DFT results

Formula	Space group	Functional	Remark	MLIP energy of adjacent coadsorbed H$_2$O fragments (MLIP-relaxed structures) [eV]
BaPd$_5$Sn$_3$ (010) surface	Cmcm	PET-MAD, on structures that it relaxed and DFT didn't	on (010), next to Ba and Sn	-0.49